DFT results

When O_i near the SiO2/GaN interface, both polar faces of GaN (0.8 Å into the amorphous SiO2 from interface 1, the Ga face, (0001), of GaN against SiO2, bonded to 2 Ga + 1 Si at charge +1, bonded to 1 Ga + 1 Si at charge -2) is calculated with DFT (r2SCAN) (remark: one site in one model; a metastable level in HSE06; the defect moves or rebonds away from this site; the same calculation in HSE06 missed its lab check), the 0/-1 trap level above the GaN valence band edge is 1.40 eV and the -1/-2 trap level above the GaN valence band edge is 1.32 eV.